Calculated properties

crystal & symmetry & system & method & calculated bandgap energy [eV] \\
\hline
LaPt$_4$ intermetallic & I4/mmm & - & PBEsol & 0.0 \\
NaSmTe2 & R-3m & - & PBEsol & 0.0 \\
Rh$_2$AlIn intermetallic & Fm$\bar{3}$m & 1/1 SL & OFR2 & 0.0 \\
Au$_2$InSn intermetallic & P$\bar{6}$m2 & 3/3 SL & HSE06 & 0.0 \\